First-principles data

gaseous MoO2Cl(NEtMe)⁺, doublet, cation of: chloro(ethylmethylamido)dioxomolybdenum
functional: ωB97X-D3(BJ)
remark: the ion is at best metastable
center-to-ligand Mo-O separation: 1.651 angstrom
internuclear separation R(Mo–Cl): 2.218 angstrom
internuclear separation R(Mo–N): 2.096 angstrom
θ(Cl–Mo–N): 114 deg
smallest chlorine–molybdenum–oxygen angle: 112 deg
largest Cl–Mo–O bond angle: 114 deg

first reaction intermediate formed when the HF2⁻ ion cleaves the Mo-O bond of MoO2(OH)-OMoO2OH (a model cluster for MoO3) in aqueous solution, 3 further explicit waters, etchant at 1 mol/L, a path on which the metal first binds the new group; at this point: with the bond whole and a new group other than water on the metal
functional: B3LYP-D4/C-PCM
d(Mo–O) for the bond to the leaving group: 1.897 angstrom
new-bond length d(Mo–F): 1.940 angstrom
angle between the newly formed bond and the leaving-group bond: 154 deg

Cu (Fm-3m), Mo-O pair (Mo on Cu's site and interstitial O), 108-site supercell
functional: r²SCAN
Mo–O interatomic distance (most energetically favourable geometry identified): 1.91 angstrom

gas-phase reaction MoOCl4 + Si(OCH3)(OSiH3)3 → MoO(OSi(OSiH3)3)Cl3 + CH3Cl, second reactant: a molecular model of a methoxy group; surface modeled: silica
functional: ωB97X-D3(BJ)
remark: the new group bends back onto the metal, which a surface may not allow
new Mo–O bond length in the first product: 1.85 angstrom
MBO of the newly formed Mo–O bond in product 1: 1.04
Mo Hirshfeld charge (first product): 0.88 e

gas-phase conversion of MoOF4 to MoO(CH3O)F3 via protonolysis by CH3OH with release of HF
functional: ωB97X-D3(BJ)
new Mo–O bond length in the first product: 1.83 angstrom
MBO of the newly formed Mo–O bond in product 1: 1.08
Mo Hirshfeld charge (first product): 1.07 e
distance between the newly bonded H and F atoms in the second product: 0.93 angstrom
Mayer bond order (MBO) of the newly formed H–F bond in the second product: 0.97

gaseous Mo(OMe)3, name: trimethoxomolybdenum
functional: ωB97X-D3(BJ)
center-to-ligand Mo-O separation: 1.891 angstrom
angle subtended at Mo by two O atoms: 120 deg

gas-phase conversion of MoO2Cl2 to MoO2(OOH)Cl via protonolysis by H2O2 with release of HCl
functional: ωB97X-D3(BJ)
new Mo–O bond length in the first product: 1.92 angstrom
MBO of the newly formed Mo–O bond in product 1: 1.05
Mo Hirshfeld charge (first product): 0.92 e
distance between the newly bonded H and Cl atoms in the second product: 1.28 angstrom
Mayer bond order (MBO) of the newly formed H–Cl bond in the second product: 0.99

the intermediate in the aqueous cleavage of the Mo-O bond of MoO2(OH)-OMoO2OH (a cluster model of MoO3) by NH2OH (by its O), 3 further explicit waters, etchant at 1 mol/L, a path on which the metal first binds the new group; at this point: with the bond whole and a new group other than water on the metal
functional: B3LYP-D4/C-PCM
d(Mo–O) for the bond to the leaving group: 1.878 angstrom

gaseous MoO2FCl, name: chlorofluorodioxomolybdenum
functional: ωB97X-D3(BJ)
center-to-ligand Mo-O separation: 1.657 angstrom
internuclear separation R(Mo–F): 1.841 angstrom
internuclear separation R(Mo–Cl): 2.244 angstrom
θ(Cl–Mo–F): 111 deg
θ(Cl–Mo–O): 109 deg
θ(F–Mo–O): 110 deg

gaseous MoOCl4
functional: PBE0-D3(BJ)
Mo-L bond length (L bound through O): 1.633 angstrom
Mo-L bond length (L bound through Cl): 2.278 angstrom
central Mo atomic charge from intrinsic atomic orbitals: 1.46 e
atoms-in-molecules (AIM) charge of the central Mo atom: 2.42 e